Calculated properties

crystal & space group & case & functional & remark & result \\
\hline
Ag2ZnSiO4 & Pc & Si 2p core level, reference: silicon, in space group 227 & r²SCAN & - & binding energy from the valence band top 99.76 eV; binding energy shift 0.97 eV; initial state part of the shift -0.83 eV; screening part of the shift 1.80 eV \\
inverse spinel NiMn₂O₄ & Imma, no. 74 & - & r2SCAN+U and HSE06 & - & static dielectric constant 12.1 \\
Pb₉TiO₁₁ & P4, no. 75 & negative charge carriers (e⁻) & r2SCAN + spin-orbit coupling & - & highest power factor over relaxation time (300 K) 4.8 ×10¹⁰ W/(m K² s); highest power factor over relaxation time (600 K) 15 ×10¹⁰ W/(m K² s); highest power factor over relaxation time (900 K) 28 ×10¹⁰ W/(m K² s) \\
Ag₂SiF₆ & C2/m, no. 12 & - & r²SCAN & - & mean on site force constant (Ag) 49 N/m; mean on site force constant (Si) 604 N/m; mean on site force constant (F) 174 N/m \\
BaAgNbS4 & P21/m & holes & HSE06 + spin-orbit coupling & - & highest power factor over relaxation time (300 K) 10 ×10¹⁰ W/(m K² s); highest power factor over relaxation time (600 K) 27 ×10¹⁰ W/(m K² s); highest power factor over relaxation time (900 K) 36 ×10¹⁰ W/(m K² s) \\
CuNiCr₄Se₈ & F-43m, no. 216 & - & r²SCAN & - & magnetic moment 0.67 μB per atom \\
alpha-HgI₂ & - & - & r2SCAN + spin-orbit coupling & - & undoped Seebeck coefficient with scattering by density of states (600 K) -980 μV/K; undoped Seebeck coefficient with scattering by density of states (900 K) -677 μV/K \\
Mg2CdS3 & Fdd2 & - & r²SCAN & - & formation energy -1.37 eV per atom \\
GaAlO3 & Pna21 & - & r²SCAN & - & elastic constant (C11) 396 GPa; elastic constant (C12) 167 GPa; elastic constant (C13) 135 GPa; elastic constant (C22) 323 GPa; elastic constant (C23) 130 GPa; elastic constant (C33) 328 GPa \\
Zn2Si2SbAs3 & C2 & - & r²SCAN & signs depend on the cell's orientation & piezoelectric strain coefficient (d34) 1.4 pC/N; piezoelectric strain coefficient (d36) 0.5 pC/N \\
Ca5(BO3)3F & Cm & electrons & HSE06 + spin-orbit coupling & - & highest power factor over relaxation time (300 K) 3.2 ×10¹⁰ W/(m K² s); highest power factor over relaxation time (600 K) 8.5 ×10¹⁰ W/(m K² s); highest power factor over relaxation time (900 K) 14 ×10¹⁰ W/(m K² s) \\
matlockite-type BaBrF & P4/nmm, no. 129 & - & r2SCAN and r2SCAN+rVV10 & - & highest polar longitudinal frequency 328 cm-1 \\
Sr₄As₂O & I4/mmm, no. 139 & - & HSE06 + spin-orbit coupling & - & undoped Seebeck coefficient (900 K) -503 μV/K \\
ZrTi₂O₆ & Cm, no. 8 & - & r²SCAN & - & elastic constant (C11) 298 GPa; elastic constant (C12) 125 GPa; elastic constant (C13) 130 GPa; elastic constant (C22) 324 GPa; elastic constant (C23) 114 GPa; elastic constant (C33) 269 GPa \\
Hf₃O₃N₂ & Cm, no. 8 & holes & HSE06 + spin-orbit coupling & - & Seebeck coefficient at 900 K (doping 1e+18 per cm³) 789 μV/K; Seebeck coefficient at 900 K (doping 1e+19 per cm³) 591 μV/K; Seebeck coefficient at 900 K (doping 1e+20 per cm³) 393 μV/K; Seebeck coefficient at 900 K (doping 1e+21 per cm³) 201 μV/K \\
YSF & R-3m, no. 166 & 300 K & r²SCAN & - & lattice thermal conductivity 6.0 W/(m K); isotopically pure lattice thermal conductivity 6.0 W/(m K); lattice thermal conductivity in 100 nm grains 4.3 W/(m K); lattice thermal diffusivity 3.2 mm²/s; isochoric heat capacity 1.90 MJ/(m³ K); heat capacity weighted anharmonic linewidth percent of frequency 3.1 \\
Ba₂PdHfO₆ & Fm-3m, no. 225 & - & r²SCAN & - & band gap's slope at 300 K (by thermal expansion) -0.12 meV/K; band gap's zero point shift (by thermal expansion) -32 meV; band gap's shift at 300 K (by thermal expansion) -54 meV \\
RbAuS & Cmcm, no. 63 & 300 K & r2SCAN+rVV10 & - & frequency below which heat is carried in 100 nm grains (50%) 33 cm-1; frequency below which heat is carried in 100 nm grains (90%) 74 cm-1 \\
Ba₄Zn₃F₁₄ & P-62m, no. 189 & negative charge carriers (e⁻) & r2SCAN + spin-orbit coupling & - & Seebeck coefficient at 300 K (doping 1e+18 per cm³) -425 μV/K; Seebeck coefficient at 300 K (doping 1e+19 per cm³) -233 μV/K; Seebeck coefficient at 300 K (doping 1e+20 per cm³) -80 μV/K \\
Li4WO5 & P-1 & electrons & r2SCAN + spin-orbit coupling & - & Seebeck coefficient at 300 K (doping 1e+18 per cm³) -747 μV/K; Seebeck coefficient at 300 K (doping 1e+19 per cm³) -549 μV/K; Seebeck coefficient at 300 K (doping 1e+20 per cm³) -351 μV/K; Seebeck coefficient at 300 K (doping 1e+21 per cm³) -155 μV/K \\
GdMoO₄F & P2₁/c, no. 14 & 300 K & r²SCAN & - & frequency below which heat is carried (50%) 43 cm-1; frequency below which heat is carried (90%) 288 cm-1 \\
MgHg2CdTe4 & I-42m & electrons & HSE06 + spin-orbit coupling & - & highest power factor over relaxation time (300 K) 1.1 ×10¹⁰ W/(m K² s); highest power factor over relaxation time (600 K) 3.0 ×10¹⁰ W/(m K² s); highest power factor over relaxation time (900 K) 8.1 ×10¹⁰ W/(m K² s) \\
CaCuIrO₅ & P1, no. 1 & - & r²SCAN & - & mean phonon frequency (Ca) 194 cm-1; mean phonon frequency (Cu) 192 cm-1; mean phonon frequency (Ir) 189 cm-1; mean phonon frequency (O) 428 cm-1 \\
tetragonal LiYF₄ & - & - & r²SCAN & - & vibrational free energy (50 K) 54 meV/atom; vibrational free energy (100 K) 53 meV/atom; vibrational free energy (200 K) 43 meV/atom; vibrational free energy (298 K) 25 meV/atom; vibrational free energy (600 K) -70 meV/atom; vibrational free energy (1000 K) -252 meV/atom \\